DFT results

We ran r²SCAN+D3(BJ) on Al3PSb2 (I-4m2) (remark: doubtful: it includes the strain energy of another functional's geometry) and found that its ΔH_f is -0.3 eV/atom. We ran r2SCAN on Pd2AuCuSn (P3m1) and found that its ΔH_f is -0.1 eV/atom.